First-principles data

Compound & Space group & Case & Method & Remark & Result \\
\hline
wurtzite AlN & P63mc & Os on Al's site, charge -1, spin 1, about C3v symmetry, nucleus: Os with 4 N at 2.11 to 2.17 Å, part of the defect and with the most spin & PBEsol on HSE06 geometries & transition-metal guests' couplings missed their lab check; much of the isotropic part may be the PAW potential's error; the PAW potential made test molecules' isotropic parts too large; the orbital term is left out, and may be large; the isotropic part lacks core polarization & isotropic ¹⁸⁹Os hyperfine coupling a -102 MHz \\
a-InGaZnO (In:Ga:Zn = 2:1:2) & - & Ga atom (bonded to 4 O; to 5 O without the defect; 2.14 Å from the defect) at an O vacancy (charge 0; the missing O was bonded to 2 In and 1 Ga; nearest metals In at 1.5 Å, In at 2.0 Å, Ga at 2.1 Å, Ga at 3.2 Å and Zn at 3.4 Å) & LAK on r2SCAN geometries & such values missed their lab check; a learned potential made the glass & quadrupole coupling C_Q of ⁷¹Ga 18.9 MHz \\
ZnInGaO$_4$ & R3m & Co incorporated on the Zn sublattice, ordered model, neutral, 3 unpaired electrons, averaged over directions & HSE06 (partly with r2SCAN force constants) + T-matrix and Boltzmann transport & the same calculation in r2SCAN missed its lab check; leaves out scattering by the defect's spin or reorientation; the real, disordered material conducts heat much less well & lattice thermal conductivity at 300 K (1e17 defects/cm³) 24.6 W/(m K); lattice thermal conductivity at 300 K (1e18 defects/cm³) 24.6 W/(m K); lattice thermal conductivity at 300 K (1e19 defects/cm³) 24.6 W/(m K); lattice thermal conductivity at 300 K (1e20 defects/cm³) 24.4 W/(m K); lattice thermal conductivity at 300 K (1e21 defects/cm³) 23.0 W/(m K) \\
second transition state in the aqueous cleavage of the Ga-O bond of Ga(OH)2(H2O)-OGa(OH)2(H2O) (a cluster model of Ga2O3) by HO2⁻ (keeping its O-O bond) & - & 3 further explicit waters, etchant at 1 mol/L, a path on which the metal first binds the new group; at this point: Ga-O breaks & ωB97M-V/SMD//B3LYP-D4 & - & Ga-O Wiberg bond order (bond to the leaving group) 0.12; intrinsic atomic orbital charge on the central Ga 1.33 e; intrinsic atomic orbital charge on the leaving O -0.88 e \\
BaTiO$_3$ (perovskite, 8 f.u.) with Ga-for-Ti substitution (×1) and interstitial H (×1) & - & lowest arrangement found, stress-free, space group P1, pseudocubic axes a ≤ b ≤ c, single domain at 0 K and fixed strain & PBEsol & the same calculation in r2SCAN+rVV10 missed its lab check; the cell is polar, so this may be a frozen ferroelectric's response & lowest principal static permittivity 32.5; middle principal static permittivity 49.8; highest principal static permittivity 197 \\
a-InGaZnO (In:Ga:Zn = 10:1:1) & - & In atom (bonded to 6 O; 2.81 Å from the defect) at interstitial H (charge +1; as a hydroxyl; nearest metals In at 2.8 Å, In at 2.9 Å, In at 2.9 Å, In at 3.0 Å and In at 3.0 Å) & r²SCAN & such values missed their lab check, which had only other elements; a learned potential made the glass; includes a lasting rearrangement of the glass & quadrupole coupling C_Q of ¹¹⁵In -309 MHz; field-gradient asymmetry η 0.78 \\
the gas-phase ligand exchange WO2Cl2 + BBr3 → WO2BrCl + BBr2Cl & - & - & ωB97M-V//ωB97X-D3(BJ) & - & Eckart tunneling factor at the highest transition state (100 °C) 1; Eckart tunneling factor at the highest transition state (200 °C) 1; Eckart tunneling factor at the highest transition state (300 °C) 1; Eckart tunneling factor at the highest transition state (400 °C) 1 \\
reaction C2H4* → 2 CH2* on Al-terminated D023-ZrAl3(110) & - & - & r2SCAN+rVV10//rev-vdW-DF2 & not checked against measurements & reaction energy (each species adsorbed separately) -0.69 eV \\
antiparallel bilayer of CdI2-type ZnCl2 on PtS2 midway between AbC AcB and AbC BaC stacking & - & sites lettered from the bottom, anions in capitals, strained to a common lattice & HSE06-D3(BJ) on r2SCAN+rVV10 geometries & not checked against measurements; sensitive to the layer spacing, which this method didn't relax & energy relative to AbC AcB stacking 16.97 meV per unit cell \\
a-InGaZnO (In:Ga:Zn = 2:1:3) & - & In atom (bonded to 6 O at 2.07 to 2.49 Å), defect-free, quenched sample 6 & r²SCAN & such values missed their lab check, which had only other elements; a learned potential made the glass & quadrupole coupling C_Q of ¹¹⁵In -214 MHz; field-gradient asymmetry η 0.17 \\
Nb at the Rh(111)/β-Si$_3$N$_4$(0001) coincidence interface & - & one solute atom per 1.56 nm², matched at 25:3 surface cells, rotated by 30°, Si3N4 strained by 2% and 2% & r²SCAN & this method missed its lab check; an idealized interface, with no sites tried inside the Si3N4; the host has moments that may be an artifact; the fracture surfaces are metastable; includes a transfer of charge that parted faces wouldn't have & Rice-Wang change in the work of separation per solute atom (negative if embrittling) (solute on the Si3N4 fracture surface) 2.48 eV; change in the work of separation per area (solute on the Si3N4 fracture surface) 0.25 J/m² \\
gaseous SeCl2 & - & name: selenium dichloride & binary-encounter-Bethe (BEB) theory on G0W0 levels//ωB97X-D3(BJ) & not checked against measurements & electron energy at the peak of the ionization cross section 64 eV \\
Si–Si bond scission by HF$_2$⁻ in water for the silicon model cluster Si(SiH$_3$)F$_2$–SiH$_3$ & - & no further explicit waters, etchant at 1 mol/L, associative path & DLPNO-CCSD(T)/CBS//B3LYP-D4 plus ωB97M-V/SMD solvation & this method missed its lab check; no saddle was found, so a constrained structure stands in for it; in ωB97M-V/SMD it lies below a neighboring minimum, so is no barrier from that side; with so few waters the separated reactants lie too high, so the etchant seems too reactive & Gibbs energy of the first transition state relative to the separated reactants (Si-F forms, 25 °C) 22.0 kJ/mol \\
cubic rocksalt (B1) GaN with calcium and germanium substituting 25% and 25% of the cations, respectively & - & stress-free, one quasi-random Ga24Ca12Ge12N48 cell & LDA & not checked against measurements & lattice constant a 4.400 Å \\
amorphous In-Ga-Zn oxide (In:Ga:Zn = 3:1:2) & - & In atom (bonded to 6 O; to 5 O without the defect; 3.94 Å from the defect) at an O vacancy (charge 0; the missing O was bonded to 4 In; nearest metals In at 2.0 Å, In at 2.1 Å, In at 2.2 Å, In at 2.6 Å and Ga at 3.5 Å) & HSE06 on r2SCAN geometries & such values missed their lab check, which had only other elements; a learned potential made the glass; includes a lasting rearrangement of the glass & quadrupole coupling C_Q of ¹¹⁵In 116 MHz \\
reaction Hf(CH3)(NH2)Cp2* → Hf(NH2)Cp2* + CH3* on Hf/N-terminated HfN(100) & - & - & rev-vdW-DF2 & - & Hf-C distance in the transition state (breaking bond) 3.90 Å; magnitude of the transition state's imaginary frequency (rigid slab) 159 cm-1; net Bader charge on the adsorbate in the transition state -1.09 e; zero-point correction to the forward barrier -0.07 eV \\